{"formula": "ScPb2TaO6", "sg": "Amm2", "case": "+2% biaxial strain in the (001) plane", "xc": "HSE03", "theoretical energy gap [eV]": 3.71}
{"formula": "Al2As2GaP", "sg": "P3m1, trigonal", "case": "-0.75% uniaxial strain along [0001]", "xc": "GW (G0W0 from PBE)", "theoretical energy gap [eV]": 1.81}
{"formula": "ReS3SeV", "sg": "P3m1, trigonal", "case": "on the lattice of MoReS3Se", "xc": "rSCAN", "theoretical energy gap [eV]": 0.00}
{"formula": "Cs2SnI6", "sg": "Fm-3m", "xc": "HSEsol", "theoretical energy gap [eV]": 0.63}
{"formula": "Bi2ScAlO6", "sg": "P4/mmm", "case": "at 4 GPa", "xc": "GLLB-SC", "theoretical energy gap [eV]": 2.95}
{"formula": "TiRu2Ir", "sg": "P4/mmm", "xc": "WC", "theoretical energy gap [eV]": 0.00}
{"formula": "Al2BiLuO6", "sg": "R32, rhombohedral", "xc": "HSE06@PBE", "theoretical energy gap [eV]": 3.75}
{"formula": "AlI2Pd5", "case": "2D sheet, +1.5% uniaxial strain in its plane, at right angles to a shortest lattice vector, other dimensions held", "xc": "PBEsol", "theoretical energy gap [eV]": 0.00}